Computed values

Task: estimate the r2SCAN+rVV10 result for Hf4SnS8Te2 (space group No. 156).
Answer: lowest optical phonon at the zone centre (negative if imaginary) 11.08 cm⁻¹

Task: estimate the Stillinger-Weber (force field) result for Zn7STe6 (space group I-4m2) (remark: without LO-TO splitting).
Answer: highest zone-center phonon 402 cm⁻¹

Task: estimate the DFT-LDA result for CaAs4 (space group No. 14).
Answer: hole mass (harmonic mean over directions) 0.564 m_e

Q: What does HSE give for YNi2P2 (space group No. 129) (in the unit cell of YIr2P2)?
A: The calculated band gap is 0.00 eV.